We ran DFT (PBEsol) on rhombohedral InGaB2N4 in #160 (remark: doubtful) and found that its static dielectric constant is 15.6.
We ran DD-r2SCANH on tetragonal Mg2CuAlSe4 in #121 and found that its calculated smallest direct gap is 3.264 eV.
When trigonal Mg2Pd3Sb in #164 (biaxial ε_∥ = -1.2%, (0001) plane) is calculated with DFT (PBEsol) (remark: without LO-TO splitting), the highest zone-center phonon frequency is 272 cm⁻¹.
When rhombohedral InAu2Sb in #166 (uniaxial [1-100] strain of +2.4%, laterally clamped) is calculated with HSE06 hybrid DFT (remark: without LO-TO splitting), the highest zone-center phonon frequency is 111 cm⁻¹.